First-principles data

Mn<sub>2</sub>Pd<sub>3</sub> (101) surface (I4/mmm, #139), 9.0 Å film by BLYP (remark: not the ground state) → density of states within about 0.2 eV of the Fermi level 0.466 states/eV per atom, spin polarisation near the Fermi level -32.04 %, largest spin moment on one atom 4.340 μB
CrV<sub>5</sub> (100) surface (Cmmm, #65), 8.3 Å film by r2SCAN → density of states within about 0.2 eV of the Fermi level 1.341 states/eV per atom
BaFeSi<sub>3</sub>, (100) thin film, about 8 Å thick (on the ordered crystal's own axes) by PBEsol → density of states within about 0.2 eV of the Fermi level 0.820 states/eV per atom, spin polarisation near the Fermi level -28.33 %, largest spin moment on one atom 2.093 μB
Ti2AgCu3 (P3m1), (11-20) surface, 8.1 Å film by r2SCAN → density of states within about 0.2 eV of the Fermi level 0.800 states/eV per atom
MoO<sub>6</sub>V<sub>2</sub> (100) surface (P4<sub>2</sub>/mnm, #136), 9.3 Å film by PBEsol → density of states within about 0.2 eV of the Fermi level 0.482 states/eV per atom, spin polarisation near the Fermi level 27.69 %, largest spin moment on one atom 0.743 μB
BaAuGe2 (Cmcm), (100) surface, 11.8 Å film by TM → density of states within about 0.2 eV of the Fermi level 0.565 states/eV per atom
AgGaMgPt (110) surface (F-43m, #216), 6.7 Å film by HISS (remark: doubtful) → density of states within about 0.2 eV of the Fermi level 0.284 states/eV per atom
CNTi<sub>2</sub>W<sub>2</sub> (100) surface (I-4m2, #119), 8.4 Å film by HSE06 → density of states within about 0.2 eV of the Fermi level 0.473 states/eV per atom